Calculated properties

* clean Ir(111) surface, Br atom (bonded to 3 Ir of the surface; one of 2 alike) of reacted Br2 (split into 2 × Br (on Ir)), adsorption density 0.98 nm⁻²: r²SCAN+rVV10 (remark: other products may be lower) shortest bond length Br-Ir (to the surface) 2.60 Å, longest bond length Br-Ir (to the surface) 2.61 Å, height above the adsorbate-free surface's top heavy atom 2.1 Å